Calculated properties

At the PBEsol+U level, a (112̄0)-oriented SrMnF₆ surface (R3̄m, No. 166) (film thickness 10.7 Å) shows a largest atomic spin magnetic moment of 2.843 μ_B.

According to PBEsol, InSnBr3 (R-3) has a hole conductivity effective mass (directional harmonic mean) of 0.557 mₑ, an elastic stiffness coefficient c11 of 10.81 GPa, an elastic stiffness coefficient c12 of 11.53 GPa, an elastic stiffness coefficient c13 of 12.52 GPa and an elastic stiffness coefficient c33 of 17.30 GPa.

At the HSE06 level, a (110)-oriented BaPt₂Sb₂ surface (C2/m, No. 12) (film thickness 9.5 Å) shows a density of states within about 0.2 eV of the Fermi energy of 0.408 states/eV per atom.

At the r2SCAN+rVV10 level, Ta2NbRh2Co7 (P4mm) shows a density of states within about 0.4 eV of the Fermi energy of 0.780 states/eV per atom.

At the TM level, Y2IrGa3 (P63/mmc) (remark: doubtful: it includes the strain energy of another functional's geometry) shows a formation energy of -0.8 eV atom⁻¹.

At the LDA level, the V_O⁰ defect in KLi₆BiO₆ (R3̄m, No. 166) (28-site supercell, all Δμ = 0 relative to the elemental phases) (remark: doubtful: it includes the strain energy of another functional's geometry) shows a formation enthalpy of 3.8 eV.

According to PBEsol, a neutral O vacancy (site 1 of 2) in Sc2IrO6 (P42/mnm) (36-atom cell, from the pure elements) has a formation enthalpy of 2.7 eV.

According to SCAN+rVV10, the Lu_Y defect in YTaN₂ (P6₃/mmc, No. 194) (1 out of 8) has a density of states within about 0.4 eV of the Fermi energy of 0.034 states/eV per atom.